DFT results

Crystal  Space group  Theory  Net moment [μB/atom]
Cu$_3$GaSe$_4$  Pmn2$_1$  DFT-r2SCAN  0.00
ScIrS$_3$  R$\bar{3}$  DFT-r2SCAN  0.00
TlPb$_2$Mg$_2$V$_3$O$_{12}$  I4$_1$/acd  r2SCAN+U  0.00
Ca$_2$InS$_3$  P$\bar{3}$m1  r2SCAN+rVV10  0.00